r²SCAN+D4 predicts that AlIn4Sb3P2 [Cm] (+0.5% biaxial strain in the (001) plane) has an atomic volume of 29.7 Å³/atom.
r2SCAN predicts that Rb2Na2SeTe [P4mm] has an atomic volume of 34.2 Å³/atom.
HISS predicts that NbSr2O4 [I4/mmm] (at 20 GPa) has a lowest ω_opt(Γ) (< 0 if imaginary) of 131.1 1/cm.
LDA predicts that NaMgAsO4 [I-4] (at 10 GPa) has an atomic volume of 12.2 Å³/atom.
SevenNet-l3i5 (machine-learned potential) predicts that Rh2AgZn3 [P4/mmm] has a single-crystal elastic constant C44 of 47.47 GPa, a Poisson's ratio (Voigt–Reuss–Hill average) of 0.415, a longitudinal acoustic velocity (polycrystalline average) of 4.191 km s⁻¹, a transverse wave speed cT in a polycrystalline solid of 1.600 km s⁻¹ and a Debye temperature ΘD from the average sound velocity of 220.3 K.
PBEsol gives AlMoV4 [P4/mmm] an E_f of -0.12 eV atom⁻¹.
HSE06 gives PbRhZrLi [F-43m] (on the lattice of LiZrRhSn) a calculated minimum vertical band gap of 2.432 eV.
SCAN+rVV10 gives Mg4PbSeTe4 [I4/mmm] a calculated VBM–CBM gap of 0.81 eV.